Crystal & Symmetry & Case & Method & Remark & Result \\
\hline
V_O near the orthorhombic HfO2(100)/amorphous SiO2 interface & - & interface 1, 0.7 Å deep in orthorhombic HfO2, Hf coordination 2 & HISS & one site in one model; shallow levels aren't counted; a lower state of another sort isn't counted & lowest-energy charge state with the Fermi level at the valence-band maximum of orthorhombic HfO2 2 e; thermodynamically stable charge state at EF = E_CBM of orthorhombic HfO2 0.00 e \\
hexagonal Ti5Si3 & P63/mcm, no. 193 & vacant Ti site paired with a Cl interstitial, V_Ti(6g) & PBEsol + defect scattering theory & not checked against measurements; only the initial slope, as a whole at.% may add far less & direction-averaged residual resistivity per atomic percent in the dilute limit 77.0 μΩ cm per at.% \\
adsorbed SiH4 on Si-terminated NiSi2(111) carrying 13.0 pre-adsorbed Ni per nm² & - & surface cell area 1.15 nm² & rev-vdW-DF2 & this method missed its lab check on clean surfaces; it binds differently on the clean surface & coverage-induced change in adsorption energy from the clean surface (positive if weaker) -1.33 eV \\
Ge & - & substitutional P paired with substitutional C, at the measured lattice, charge -1, C3v symmetry, atom: the defect's P, with 3 Ge as neighbours & DFT-r2SCAN & - & single-atom spring constant k_max along the stiffest direction with all other atoms clamped 10.6 eV/Å²; on-site force constant along the intermediate principal axis (all other atoms fixed) 10.6 eV/Å²; lowest eigenvalue of the single-atom Hessian (all other atoms frozen) 5.86 eV/Å² \\
Si30C10O55H30 supercell representing OSG (SiCOH) with 1 terminal methyl per 3 Si & - & reaction Si-CH3 + CH3OH → Si-OCH3 + CH4 of one molecule with one Si-CH3 bond, for one 1.84 Å Si–C bond selected for low transition-state energy, attacked Si coordinated by 3 O and 1 C, leaving C by 3 H and 1 Si, at 110°, 111° and 112° to the breaking bond & rev-vdW-DF2 on r2SCAN+rVV10 geometries & barely checked against measurements; the glass is a bond-switching model; probably about 0.2 eV too low, to judge by coupled cluster on molecules & E(TS) − E(free molecule) − E(empty glass) 1.28 eV; energy barrier relative to the most stable pre-reaction complex at the bond 1.77 eV \\
monolayer InSe supported on a monolayer of polar α-phase In2Se3 & - & 1×1 on 1×1 unit cells, polar layer strained to match, value with its dipole toward InSe minus value with it pointing away & rev-vdW-DF2 & not checked against measurements; sensitive to the choice of valence shells & area-normalised change in total energy 1.08 meV/Å^2 \\
β-Si3N4(0001) with surface densities of 6.0 nm⁻² for NH2 and 6.0 nm⁻² for NH & - & band of the Si-N stretch of NH2 bonded to Si (mixed with the motion of the slab's own bonds; 7 modes per cell) at the reacting site before the step N-H* + MoF6 → N-MoF5* + HF, cell area 1.5 nm² & rev-vdW-DF2 & other bonds also changed, which the equation doesn't show & d_avg of the bonds involved in the stretching mode 1.741 angstrom \\
SiCl3–Cl bond-breaking step SiCl4* → SiCl3* + Cl* on Ni-terminated δ-Ni2Si(100) (b < a < c) with 13.4 Si nm⁻² preadsorbed & - & surface cell area 1.05 nm² & RPBE//rev-vdW-DF2 & the surface itself rearranges; the saddle is mainly another motion than the bond's breaking & reverse activation barrier from the separately adsorbed products 2.13 eV \\